First-principles data

Compound; System; Functional; Remark; E_B(Si 2p, with defect) − E_B(Si 2p, same atom without defect) [eV]
SiO2 on Si(001) (model 3); "Si atom (bonded to 1 F at 1.61 Å and 3 Si at 2.33 to 2.35 Å; bonded to the added F; 1.0 Å into the Si from the interface) at a Si dangling bond (backed by three Si, a model of the Pb1 centre) with added F (charge 0; 0.2 Å into the Si from the interface) in a stack"; HSE06 ΔSCF; "atoms' shifts narrowly missed their lab check; one small model of the interface; the frozen core made Si's shifts 12% too large in test molecules"; 1.10